At the rVV10 level, Sc2CCl2 in P-3m1 (in the Ti2CCl2 lattice) shows a lowest optical phonon at the zone centre (negative if imaginary) of 141.8 cm⁻¹.